Simulation summary

[r2SCAN+D3(BJ)] tetragonal ordered Hf0.5Zr0.5IrAs (space group P-4m2): average volume per atom = 19 Å^3/atom
[GGA-PBEsol] K2Li4BiSb (space group Pmm2), -0.75% uniaxial strain along [001]: average volume per atom = 27 Å^3/atom